| compound | space group | system | theory | remark | result |
|---|---|---|---|---|---|
| diamond cubic Si | Fd-3m | Au on Si's site next to interstitial O, charge 0, spin 1/2, about Cs symmetry, nucleus: Si with 4 Si at 2.36 Å, 3.83 Å from the atom with the most spin, mean of 2 alike | DD-PBE0 on HSE06 geometries | - | net spin on the atom (in its Voronoi cell) 0.033 electrons |
| 4H-SiC | - | Mg-on-Si substitution (Mg_{Si}), 4H polytype, charge -1, spin 1/2, on the quasi-cubic site of Si, about Cs symmetry, nucleus: C with 3 Si at 1.85 to 1.86 Å and 1 Mg at 2.18 Å, with the most spin | r2SCAN on HSE06 geometries | - | net spin on the atom (in its Voronoi cell) 0.471 electrons |
| baddeleyite-type HfO2 | - | hafnium–oxygen divacancy (V_{Hf}–V_{O}), charge -3, spin 1/2, on the O site with 3 Hf at a mean 2.08 Å, about C1 symmetry, nucleus: Hf with 6 O at 2.03 to 2.23 Å, with the most spin | DFT-HSE06 | - | net spin on the atom (in its Voronoi cell) 0.382 electrons; net s spin on the atom (in its PAW sphere) 0.008 electrons; net p spin on the atom (in its PAW sphere) 0.010 electrons; net d spin on the atom (in its PAW sphere) 0.183 electrons |
| alpha-quartz SiO2 | P3221 | Mg on Si's site next to P on Si's site, charge 0, spin 1/2, about C1 symmetry, nucleus: Si with 4 O at 1.58 to 1.64 Å, 4.02 Å from the atom with the most spin | DFT-HSE06 | HSE06, which gave the structure, may spread the hole too far | net spin on the atom (in its Voronoi cell) 0.000 electrons; net s spin on the atom (in its PAW sphere) -0.001 electrons; net p spin on the atom (in its PAW sphere) -0.001 electrons; net d spin on the atom (in its PAW sphere) 0.002 electrons |
| beta-Si3N4 | P6_3/m | C-on-N substitution complexed with a C-on-Si substitution (C_{N}–C_{Si}), charge 0, spin 1/2, on the N site with 3 Si at a mean 1.73 Å, about Cs symmetry, nucleus: Si with 4 N at 1.72 to 1.77 Å, 4.03 Å from the atom with the most spin, mean of 2 alike | DD-PBE0 on HSE06 geometries | - | net spin on the atom (in its Voronoi cell) 0.003 electrons |